First-principles data

| formula | system | method | remark | solution energy (taking up bixbyite Lu2O3 and giving off monoclinic HfO2) [eV per Lu] | vacuum-level offset of the doped film minus that of the undoped film (dopant-side face relative to the opposite face) [eV] |
|---|---|---|---|---|---|
| slab model of the tetragonal HfO2 (101) surface (P42/nmc, free-standing, 6 cation layers) | indexed to lattice parameters 3.6, 3.6 and 5.2 Å, clean slab, each 45 Å² surface cell containing 1 O vacancy and 2 Lu on outermost-layer Hf sites | r²SCAN on r²SCAN+rVV10 geometries | not checked against measurements; the doped film is only metastable | -0.533 | 0.08 |